DFT results

formula  space group  case  method  remark  result
AgHg2AlTe4  I-42m  Ga substituting for Hg, 1 in 8  DFT-PBEsol  doubtful  total spin magnetic moment of the cell 0.236 μ_B; largest on-site spin moment 0.041 μ_B
Mg-Y-Pd-Al compound Mg2YPd4Al  R-3m, no. 166  (11-20) facet, 6.8-Å-thick slab  DFT-r2SCAN  -  surface energy per unit area 1.17 J m⁻²
MnFe4Co3  R-3m  -  DFT-r2SCAN  -  D(E) averaged from about 0.4 eV below to about 0.4 eV above EF 0.459 states/eV per atom; spin polarization near EF -28.18 %; largest on-site spin moment 3.216 μ_B
CrB-type TaB  -  Hf atom occupying a Ta lattice site (HfTa), 1 of 14 replaced  DFT-HSE06  -  D(E) averaged from about 0.4 eV below to about 0.4 eV above EF 0.156 states/eV per atom
Sc-Pt-Al compound ScPt6Al  P4/mmm, no. 123  Ag atom occupying a Pt lattice site (AgPt) (next to 4 Al and 8 Pt), 1 of 24 replaced  DFT-HSE06  -  D(E) averaged from about 0.4 eV below to about 0.4 eV above EF 0.424 states/eV per atom
SrCuCrAs2  I-4m2  -  PBEsol+DMFT  -  maximum dynamically screened moment of a d shell in the paramagnetic state 3.124 μ_B; largest instantaneous d-shell magnetic moment 3.487 μ_B
Ba-Pd-Ga compound BaPd2Ga  R-3m, no. 166  (11-20) facet, 13.1-Å-thick slab  DFT-r2SCAN  -  average nearest-neighbor distance ⟨dNN⟩ 2.734 angstrom; film thickness (nucleus to nucleus) 11.57 angstrom; smallest interatomic separation 2.536 angstrom
ScTiCu4Al2  I41/amd  -  DFT-HSE06  -  D(E) averaged from about 0.4 eV below to about 0.4 eV above EF 0.229 states/eV per atom